Computed values

ZrRhSn intermetallic (P-62c, No. 190) | r2SCAN | ΔHf: -0.8 eV atom⁻¹